Computed values

Within r2SCANh, scheelite-type BaWO4 [I41/a] is found to have a calculated band gap of 6.0 eV.

the (11-20) ordered Sn<sub>0.5</sub>Ge<sub>0.25</sub>Si<sub>0.25</sub> surface [R3m] (8.6 Å layer with hydrogen surface passivation) was studied in optB88-vdW, where its electron affinity equals 3.9 eV.

Within DFT (PBE), the (001) surface of BiS2 [C2/m] (4.4 Å film) is found to have a surface energy of 0.1 J/m2.

A two-dimensional crystal of aluminium monoselenide [C2/m] (2 ML) was studied in HSE06@PBE, where its electron affinity equals 3.2 eV.

TaW<sub>2</sub> [Fmmm] was studied in DFT (PBE), where its density of states within about 0.2 eV of the Fermi level equals 0.463 states/eV per atom and its mean Fermi velocity equals 7.516 10⁵ m/s.

the (100) manganese monoarsenide surface [Pnma] (10.8 Å thick layer) was studied in DFT (PBEsol), where its work function equals 4.8 eV.

Within r2SCAN meta-GGA, CdO<sub>3</sub>Zn<sub>2</sub> [Cmc2<sub>1</sub>] (remark: doubtful: it includes the strain energy of another functional's geometry) is found to have an energy of formation of -1.5 eV/atom.

Within r2SCAN meta-GGA, HgMgSeTe [Cm] is found to have a volume of 31 Å³/atom.

Within PBE+D3(BJ), ordered Hf<sub>0.5</sub>Zr<sub>0.5</sub>S<sub>2</sub> [P-3m1] (+1.5% biaxial strain in the (0001) plane) is found to have a lattice constant a of 3.670 Å and a lattice constant c of 11.40 Å.

Within r2SCAN meta-GGA, Nb3CN2 [Amm2] is found to have a lattice constant a of 2.864 Å, a lattice constant b of 2.988 Å and a lattice constant c of 15.51 Å.

The Al<sub>Ir</sub> defect in IrO<sub>4</sub>Ti [Cmmm] (1 in every 4 substituted) was studied in r2SCAN meta-GGA, where its substitution energy equals -6.0 eV.

Within rSCAN, a film with its surfaces parallel to the (001) planes of Ge<sub>2</sub>HfSi<sub>4</sub>Ta<sub>2</sub> (thickness ≈ 13 Å, indices referred to the ordered cell, Ga substituted for the outermost Si) is found to have a work function of 4.2 eV.